DFT results

At the LDA level, Sb substituting for As in In2PAs (P4/mmm) (1 in 8) shows a density of states within about 0.4 eV of the Fermi level of 0.539 states/eV per atom.